| Compound | Space group | Method | E_form of the lowest-energy stoichiometric antisite pair [eV] |
|---|---|---|---|
| GaTlTe₂ | I4/mcm | r²SCAN | 1.66 |